Simulation summary

wurtzite AlSb, -0.75% biaxial strain in the (0001) plane
functional: PBEsol+D3
calculated min. direct gap: 1.128 eV
expt.: AlSb (F-43m): smallest direct gap 2.22 eV (single crystal, 300 K, p-type, electroreflectance)

Cs2LiScCl6 (space group No. 225)
functional: evGW@r2SCAN
calculated min. direct gap: 8.671 eV

GeGaSbSe (space group No. 156)
functional: PBEsol+D3
calculated min. direct gap: 0.424 eV

sphalerite-type CdTe, +1% uniaxial strain along [111]
functional: HSE06
calculated min. direct gap: 1.490 eV
expt.: unstrained CdTe (sphalerite, F-43m): band gap 1.5 eV (at Γ)

AsRhF6 (space group No. 148)
functional: HSE06
calculated min. direct gap: 3.544 eV

Sc2H2IBr3 (space group P3m1)
functional: HSE06+D3
calculated min. direct gap: 3.185 eV

ordered Cd0.25Hg0.5Zn0.25Te (space group No. 115)
functional: r²SCAN
calculated min. direct gap: 0.362 eV

AuBO2 (space group No. 9), on the lattice of AgBO2
functional: mBJ
calculated min. direct gap: 1.327 eV